Calculated properties

Y6Ga2O (Fm-3m) was studied in AM05, where its DOS within ~0.2 eV of EF equals 0.800 states/eV per atom.

Within PET-OMAD-S (machine-learned potential), Ti3MoAl2 (P-3m1) (under uniaxial strain of +0.75% in the [0001] direction) is found to have an E_strain of 0.539 meV/atom and a uniaxial stress (tension positive) of 1.516 GPa.

Within BEEF-vdW, SrMoS3 (Pm-3m) is found to have a DOS within ~0.2 eV of EF of 0.569 states/eV per atom.

Within r²SCAN, ordered AlP0.125As0.625Sb0.25 (R3m) (-1% equibiaxial strain in (11-20)) is found to have a me* of 0.36 m_e.